Computed values

- amorphous SiO2 slab bearing 4.1 OH per square nanometer of surface, band of the Si-O stretch of OH bonded to Si (mixed with the bend of OH bonded to Si; motion of the slab's own bonds; the highest in wavenumber of 3 such; one mode per cell) at the reacting site after the step (O)2Hf(NEtMe)2* + H2O → (O)2Hf(NEtMe)(OH)* + HNEtMe (earlier: Hf(NEtMe)4 binds at O-H and loses NEtMe as HNEtMe, then the grafted group loses NEtMe as HNEtMe to another O-H), 1.5 nm² supercell: r²SCAN+rVV10 (remark: such values missed their lab check in r2SCAN+rVV10; one small patch, and a learned potential made the glass; the product may have lower forms) harmonic wavenumber 1052 cm-1